With DFT (r2SCAN), we obtain for one added water molecule (whole or as two hydroxyls) in amorphous InGaZnO4 of low density (5.24 g/cm³) (at a site beside a void where it rests at charge 0 as two hydroxyls, with O bonded to Zn at 2.10 Å, Zn at 2.25 Å, In at 2.26 Å, and O bonded to Ga at 1.93 Å, Zn at 1.95 Å) (remark: a learned potential made the glass; not checked against measurements, and a related check on crystals missed; one site in one model) an energy as two hydroxyls less that as the whole molecule of -0.08 eV.